Simulation summary

formula & space group & functional & lightness (L*) & a* coordinate in CIELAB color space & colour coordinate b* & C*_ab \\
\hline
AlBaCuPd & No. 160 & r²SCAN & 79 & 4 & 8 & 9 \\
cubic Laves phase EuIr2 & - & r²SCAN & 87 & -2 & 5 & 6 \\
AgAuLaMg & No. 216 & r²SCAN & 78 & 8 & 9 & 12 \\
GePd6Sn2 & No. 189 & r²SCAN & 82 & -4 & 4 & 6 \\
InLa2Te & No. 47 & r²SCAN+rVV10 & 67 & 2 & 8 & 9 \\
AsSnTe2Y4 & No. 10 & r²SCAN+rVV10 & 65 & 0.00 & 0.00 & 0.00 \\
Ag3AlPd12 & No. 123 & r²SCAN & 84 & 0.00 & 3 & 3 \\
GaPtTi2 & No. 123 & r²SCAN & 78 & -2 & 4 & 4 \\
AgPb3Zr5 & No. 193 & r²SCAN & 75 & 0.00 & 5 & 5 \\
Rh5Sr2Zn5 & No. 47 & r²SCAN & 82 & -2 & 6 & 6 \\
In4IrNiY2 & No. 38 & r²SCAN & 77 & 1 & 2 & 2 \\
CV2Zn & No. 160 & r²SCAN & 78 & -4 & 1 & 4 \\
AlMg14Zr & No. 38 & r²SCAN & 91 & 1 & 0.00 & 1 \\
AuMn7N2 & No. 123 & r²SCAN & 73 & 1 & 1 & 1 \\
NdRuSi3 & No. 107 & r²SCAN & 79 & 0.00 & 0.00 & 0.00 \\
Ca4In2Sn5 & P2/m & r²SCAN & 87 & 0.00 & 4 & 4 \\
TiPdGe & Pnma & r²SCAN & 78 & 0.00 & 2 & 2 \\
AuSY2 & No. 63 & r²SCAN & 77 & -1 & 23 & 23 \\
Au7Rh & No. 225 & r²SCAN & 85 & 3 & 5 & 5 \\
HfRuTi2 & No. 71 & r²SCAN & 80 & -1 & 1 & 1 \\
As2PtZr6 & No. 189 & r²SCAN & 80 & -2 & 5 & 5 \\
CS4Se3Y8 & No. 166 & r²SCAN & 63 & 15 & 17 & 23 \\
B2RhW2 & No. 71 & r²SCAN & 81 & 1 & 3 & 4 \\
CoHf2Ir & No. 225 & r²SCAN & 77 & 1 & 12 & 12 \\